DFT results

1. Sr3SnTe4 [Cmmm], (021) surface: r2SCAN ionization potential 4.62 eV
2. KLaSiO4(0 1 0) slab [Pnma]: r2SCAN ionization potential 5.02 eV
3. Co2O3 [C2/m], (20-1) surface: r²SCAN+U ionization potential 7.05 eV
4. Zn3BeS4(11-20) slab [R3m]: r2SCAN ionization potential 6.38 eV
5. MgO [P63/mmc], (10-10) surface: r2SCAN ionization potential 4.94 eV [expt.: MgO (Fm-3m): ionisation energy = 6.7 eV (MIES)]
6. yttrium fluoroselenide(0 1 0) slab [Cmcm]: r2SCAN ionization potential 5.36 eV
7. Fe2Cr3O12 [P-1], (01-1) surface: r²SCAN+U ionization potential 8.58 eV
8. CsNi2GeO3(AsO4) [R-3], (0001)-oriented surface: r²SCAN+U+rVV10 ionization potential 3.66 eV
9. BaSb2Te4(0001) slab [R-3m]: r²SCAN+rVV10 ionization potential 5.57 eV
10. LaLuB2O6(1 0 0) slab [P-1]: r2SCAN ionization potential 5.76 eV
11. NaB3C2N2 [Pm], (010) surface: r²SCAN+rVV10 ionization potential 2.81 eV
12. Cs2NaTaSe4(0 1 1) slab [Fddd]: r²SCAN+rVV10 ionization potential 4.66 eV
13. wurtzite-derived Mg2SbN3(1 0 0) slab: r2SCAN ionization potential 5.06 eV
14. Ba7Sr6Hg(O2)14 [P-1], (032) surface: r2SCAN ionization potential 4.45 eV
15. LiBaMgAlSiN4(1 0 0) slab [P4_2]: r²SCAN+rVV10 ionization potential 2.31 eV
16. Sr4CeO6(11-20) slab [R-3c]: r2SCAN ionization potential 4.02 eV
17. silicon mononitride(1 1 0) slab [Pnnm]: r2SCAN ionization potential 5.98 eV
18. barium indate(0 1 0) slab [Ima2]: r2SCAN ionization potential 5.41 eV
19. Ba5SrMg2Si4O16(0 0 1) slab [C2]: r2SCAN ionization potential 5.68 eV
20. CuBS2(0 0 1) slab [P2_1/c]: r²SCAN+rVV10 ionization potential 5.22 eV
21. CaBi2O6 [P-31m], (0001) surface: r2SCAN ionization potential 6.31 eV
22. TlCa2VRe2O12(0 1 0) slab [C2/c]: r2SCAN ionization potential 6.85 eV
23. Si4TeSe7(1 0 0) slab [P2]: r2SCAN ionization potential 5.64 eV
24. MgGa2SiP4(1 1 0) slab [Pmn2_1]: r2SCAN ionization potential 5.49 eV
25. Sr3Ca9N8(40-41) slab [R-3]: r²SCAN+U ionization potential 2.23 eV
26. Hg3Zn3Se4S2(1 1 0) slab [I-42d]: r²SCAN+rVV10 ionization potential 5.82 eV
27. lead zirconate(0001) slab [R-3]: r2SCAN ionization potential 5.07 eV
28. calcite-type GaBO3 [R-3c], (10-14) surface: r2SCAN ionization potential 7.78 eV
29. SrAlGeH(11-20) slab [P3m1]: r2SCAN ionization potential 4.08 eV
30. Na3Sr2TaO6 [Fddd], (010) surface: r2SCAN ionization potential 4.18 eV
31. NaBaSnTaO6(1 0 0) slab [P4/nmm]: r2SCAN ionization potential 5.20 eV
32. GaSI(0 1 0) slab [Pca2_1]: r²SCAN+rVV10 ionization potential 6.40 eV